Crystal	Space group	Theory	Result
tetragonal PdRhFe	I4mm	DFT (r2SCAN)	calculated band gap E_g 0.0 eV
Rb2HfSe3	Cmcm	r²SCAN+rVV10	hole effective mass along c 0.24 m0; b-axis hole effective mass 1.4 m0; hole effective mass along [100] 20 m0
cubic CuY₈Se₇	Fm-3m	DFT (r2SCAN)	reflectance trough wavelength 390 nm; R at the reflectance dip 15 %
triclinic W₂AgSrO₈	P-1	hybrid DFT (HSE06)	calculated minimum direct band gap 1.89 eV; calculated E_gap with SO coupling 1.64 eV
Zr4RuCu	P4/mmm	DFT (r2SCAN)	formation energy from the elements -0.3 eV atom⁻¹
Bi4In9Ga3S24	Pm	r²SCAN+rVV10	gallium 4s occupation number per atom 1.0; normalized first moment of the occupied Ga 4s projected density of states about the VBM -7.05 eV; gallium 4p occupation number per atom 1.6; sulfur 3p occupation number per atom 4.6; normalized first moment of the occupied S 3p projected density of states about the VBM -2.05 eV
LaRhGe2	Immm	DFT (r2SCAN)	CIELAB lightness L* 74; a* -3; yellowness (b*) 3; colour coordinate C* (CIELAB) 4
triclinic RuY₆I₁₀	P-1	r²SCAN+rVV10	yttrium 4d occupation number per atom 2.0; ruthenium 4d occupation number per atom 7.3; normalized first moment of the occupied Ru 4d projected density of states about the VBM -2.17 eV; iodine 5p occupation number per atom 5.3; normalized first moment of the occupied I 5p projected density of states about the VBM -4.15 eV